Q: What does mTASK give for a Hf dopant on a Zr site (Hf_Zr) in Zn₂Rh₃Zr in P3̄m1, #164 (substitution level 1/6)?
A: The density of states within about 0.4 eV of the Fermi level is 0.318 states/eV per atom.

Task: estimate the PBEsol result for neutral interstitial C (Cᵢ) in Al₈Cu₄Zr in Immm, #71 (26 atoms per supercell).
Answer: density of states within about 0.4 eV of the Fermi level 0.314 states/eV per atom

Task: estimate the HSE12 result for LaB₇C in P6̄m2, #187.
Answer: density of states within about 0.4 eV of the Fermi level 0.267 states/eV per atom

Q: What does HSE06 give for neutral Ge on the Ni site (Ge_Ni) (site 1 of 3) in ordered YNi₂Ge₁.₅Si₀.₅ in P4̄m2, #115 (30 atoms per supercell)?
A: The density of states within about 0.4 eV of the Fermi level is 0.319 states/eV per atom.

Q: What does PBEsol give for La2NiCuSi4 in C2?
A: The density of states within about 0.4 eV of the Fermi level is 0.317 states/eV per atom.

Q: What does PBEsol give for Ca substituting for Mg in MgLaCuZn in F-43m (1 in 8)?
A: The density of states within about 0.4 eV of the Fermi level is 0.551 states/eV per atom.

Task: estimate the PBEsol result for a Ru dopant on a Fe site (Ru_Fe) (site 1 of 4) in Fe₄Mn₃ in R3m, #160 (25% Ru substitution) (remark: not the ground state; doubtful: the cells may be in different spin or electronic states, so their differences needn't come from the stated change).
Answer: density of states within about 0.4 eV of the Fermi level 1.421 states/eV per atom

Q: What does r2SCAN+D3(BJ) give for a neutral Sn vacancy defect (Vac_Sn) (site 1 of 2) in Sn₂Ti₂TaSe₁₀ in P3m1, #156 (45 atoms per supercell)?
A: The density of states within about 0.4 eV of the Fermi level is 0.470 states/eV per atom.

Task: estimate the PBEsol result for a neutral Mg vacancy defect (Vac_Mg) in Co₂ZrMg in Fm3̄m, #225 (32 atoms per supercell).
Answer: density of states within about 0.4 eV of the Fermi level 0.661 states/eV per atom

Task: estimate the r2SCAN result for a Ti dopant on a Ta site (Ti_Ta) (site 2 of 3) in NbTa₆N₇ in Pm, #6 (substitution level 1/12).
Answer: density of states within about 0.4 eV of the Fermi level 0.249 states/eV per atom

Task: estimate the PBEsol result for Fe₆Mn₃SiGe₂ in Immm, #71.
Answer: density of states within about 0.4 eV of the Fermi level 0.830 states/eV per atom, spin polarisation near the Fermi level 80.12 %, shear modulus (Hill average) 73.17 GPa, Young's modulus (Hill average) 200.0 GPa, highest zone-centre vibration of the computed cell 360.9 cm⁻¹ and largest spin moment on one atom 2.513 μB

Q: What does HSE06 give for neutral interstitial Ta (Taᵢ) in TaZr₃Y₃N₈ in R3̄m, #166 (60 atoms per supercell)?
A: The density of states within about 0.4 eV of the Fermi level is 0.182 states/eV per atom.

Q: What does LDA give for Al₁₁Sr₃ in Immm, #71?
A: The density of states within about 0.4 eV of the Fermi level is 0.399 states/eV per atom.

Task: estimate the SOGGA result for a neutral Ga vacancy defect (Vac_Ga) in ordered MgIn₀.₈Ga₀.₂ in P4/mmm, #123 (40 atoms per supercell).
Answer: density of states within about 0.4 eV of the Fermi level 0.411 states/eV per atom

Q: What does HSE06 give for a Sb dopant on a Si site (Sb_Si) (site 7 of 11) in Si₁₁C₃ in Cm, #8 (substitution level 1/33)?
A: The density of states within about 0.4 eV of the Fermi level is 0.103 states/eV per atom.

Task: estimate the LDA result for neutral interstitial Ti (Tiᵢ) in Zr₂Ti₄C₅ in R3̄m, #166 (33 atoms per supercell).
Answer: density of states within about 0.4 eV of the Fermi level 0.533 states/eV per atom